Simulation summary

We ran r2SCAN+rVV10 on PhEt adsorbed on α-cristobalite SiO2(101) with 4.9 single silanols per nm² (molecular adsorption, coverage 0.61 nm⁻²) and found that its distortion energy of the surface on adsorption is 0.11 eV, its adsorbate deformation energy is 0.03 eV, its interaction energy between the deformed adsorbate and the deformed surface is -0.83 eV and its nonlocal dispersion component of E_ads is -0.35 eV. When CF2 adsorbed on hydroxylated monoclinic HfO2(-111), with 2.3 terminal OH, 2.3 bridging OH and 2.3 H2O per nm² (coverage 0.76 per nm², intact) is calculated with r2SCAN+rVV10 (remark: at best metastable, as a reacted form is lower in r2SCAN+rVV10; a bond of the surface opens), the distortion energy of the surface on adsorption is 1.62 eV, the adsorbate deformation energy is 0.65 eV, the interaction energy between the deformed adsorbate and the deformed surface is -3.89 eV, the nonlocal dispersion component of E_ads is -0.27 eV, the ΔZPVE upon adsorption is 0.09 eV and the highest harmonic wavenumber of the adsorbate is 1170 cm⁻¹. We ran r2SCAN+rVV10 on H₂Se on Si(111) whose top Si atoms each carry one H (molecular adsorption, coverage 0.87 nm⁻²) and found that its distortion energy of the surface on adsorption is 0.00 eV, its adsorbate deformation energy is 0.00 eV, its interaction energy between the deformed adsorbate and the deformed surface is -0.12 eV, its nonlocal dispersion component of E_ads is -0.09 eV, its ΔZPVE upon adsorption is 0.02 eV and its highest harmonic wavenumber of the adsorbate is 2430 cm⁻¹. We ran r2SCAN+rVV10 on SiMe3(OEt) adsorbed on amorphous Al2O3 with 7.2 OH per nm² (molecular adsorption, coverage 0.90 nm⁻²) (remark: one small patch, and a learned potential made the glass; the surface is metastable, as it has a lower form) and found that its distortion energy of the surface on adsorption is 0.58 eV, its adsorbate deformation energy is 0.29 eV, its interaction energy between the deformed adsorbate and the deformed surface is -2.07 eV and its nonlocal dispersion component of E_ads is -0.51 eV.